Simulation summary

- HfZr2PtAu2Al3 [Amm2]: OFR2 formation enthalpy -0.84 eV per atom